First-principles data

crystal	case	functional	remark	result
substrate-free ZrO₂ film 8 cation layers thick, cut parallel to the (-101) plane of the monoclinic P21/c crystal	bare 1×2 slab	r²SCAN+rVV10	this method missed its lab check	expansion (+) or contraction (−) of the 1–2 cation layer spacing relative to bulk (numbering starts at the outermost layer, both faces averaged) -12.3 %; expansion (+) or contraction (−) of the 2–3 cation layer spacing relative to bulk (numbering starts at the outermost layer, both faces averaged) -5.8 %; expansion (+) or contraction (−) of the 3–4 cation layer spacing relative to bulk (numbering starts at the outermost layer, both faces averaged) 1.3 %; expansion (+) or contraction (−) of the 4–5 cation layer spacing relative to bulk (numbering starts at the outermost layer, both faces averaged) -3.5 %
Pca2_1 Hf₀.₅Zr₀.₅O₂ (001) slab in vacuum (6 cation layers)	polar axis along c, alternating Hf/Zr layers, substitution of 2 F for one O, 1 per face per 26 Å² cell, face polarity labels taken from the as-cut slab	r²SCAN+rVV10	not checked against measurements; the film left that phase as it relaxed, and what it became depends on the search	Δd_1,2/d_bulk (cation layers counted from the positive-polarization face) 2.8 %; Δd_2,3/d_bulk (cation layers counted from the positive-polarization face) 4.3 %; Δd_3,4/d_bulk (cation layers counted from the positive-polarization face) 3.4 %; Δd_4,5/d_bulk (cation layers counted from the positive-polarization face) 3.8 %; Δd_5,6/d_bulk (cation layers counted from the positive-polarization face) 4.1 %
unsupported (011) thin film of polar orthorhombic HfO₂ (space group Pmn21) with a thickness of 5 metal-atom layers	indexed using lattice constants 3.4 × 5.1 × 3.8 Å, uncoated, each face named for its polarity prior to relaxation	r²SCAN+rVV10	this method missed its lab check; the film left that phase as it relaxed, and what it became depends on the search	Δd_1,2/d_bulk (cation layers counted from the positive-polarization face) 3.7 %; Δd_2,3/d_bulk (cation layers counted from the positive-polarization face) 3.3 %; Δd_3,4/d_bulk (cation layers counted from the positive-polarization face) 3.3 %; Δd_4,5/d_bulk (cation layers counted from the positive-polarization face) 3.7 %
freestanding (0001)-oriented film of wurtzite GaN (P63mc, 4 cation layers thick)	2×2 cell, adsorbates: OH⁻ (positive face) and H⁺ (negative face), coverage 3 per 35 Å² on each face	r²SCAN+rVV10	not checked against measurements	Δd_1,2/d_bulk (cation layers counted from the positive-polarization face) 8.4 %; Δd_2,3/d_bulk (cation layers counted from the positive-polarization face) -0.3 %; Δd_3,4/d_bulk (cation layers counted from the positive-polarization face) 0.2 %